Computed values

crystal; symmetry; case; theory; remark; result
Zr₂Pd₄ZnAl; P-3m1; (10-10) slab, d_slab = 11.1 Å; r2SCAN; -; vacuum work function 3.79 eV
BaPtIn₂; Cmcm; -; r2SCAN; -; formation enthalpy -0.78 eV/atom
LaAuO₃; P2₁/m; Zn on the Au site, 1 of 6 replaced; WC; -; "total magnetic moment per cell 1 μ_B; largest atomic spin magnetic moment 0.230 μ_B"
In3GaPAs3; P1; neutral In vacancy (next to 2 As and 2 P), 32-atom cell, from the pure elements; r2SCAN; -; defect formation enthalpy ΔHf 4.24 eV
MnFe2Co3Ni6; P2/m; -; PBEsol; -; "cell length a 4.936 Å; unit-cell parameter b 3.477 Å; unit-cell edge length c 7.787 Å"
CsRbO2Cl; Cm; (010) surface, 7.3 Å film; r2SCAN+D3(BJ); -; calculated band gap 0.00 eV
Ca₂Ni₃GaSi₄; C222; Ag on the Ni site (4-fold site), 1 of 9 replaced; PBEsol; doubtful: it relaxed to a cell whose proportions differ from the given one's by over 8%; ΔE_sub 0.57 eV
InAl6Sb7; R3m; neutral Sb vacancy (site 6 of 7), 42-atom cell; r2SCAN+D3(BJ)-ATM; doubtful; "total magnetic moment per cell 0.315 μ_B; largest atomic spin magnetic moment 0.059 μ_B"
MgS; Pmmn; neutral Mg vacancy defect (site 2 of 2), 72-atom simulation cell, S-rich chemical potentials; LDA; doubtful: it includes the strain energy of another functional's geometry; defect formation enthalpy ΔHf 3.32 eV
TaNb12Sb3; Pmmm; neutral Sb-on-Nb antisite (site 2 of 5), 32-atom cell, from the pure elements; N12; doubtful: it includes the strain energy of another functional's geometry; defect formation enthalpy ΔHf 1.30 eV
MoGaO₄; I4₁md; -; r2SCAN; -; largest atomic spin magnetic moment 0.611 μ_B
LaFeSi₃; I4mm; (1 0 0) slab, d_slab = 8.3 Å; HSE06; doubtful: it includes the strain energy of another functional's geometry; γ_surf 1.44 J/m^2
Sr2Hg3Al; P-6m2; -; SG4; -; density of states within about 0.4 eV of the Fermi energy 0.524 states/eV per atom
RhPt₈Pd₂; C2/m; (1 0 0) slab, d_slab = 6.8 Å; LDA; doubtful: it includes the strain energy of another functional's geometry; γ_surf 2.36 J/m^2
La₂Ir₃PdAl₄; P-4m2; neutral antisite Pd on the La sublattice, simulation box of 40 atoms; r2SCAN+SOC; -; density of states within about 0.4 eV of the Fermi energy 0.521 states/eV per atom
CuCrO₂; Cmcm; Cd on the Cu site, 1 of 8 replaced; PBEsol+DMFT; -; "largest long-lived d-shell local moment in the paramagnetic state 2.870 μ_B; largest unscreened (instantaneous) d-shell local moment 3.026 μ_B"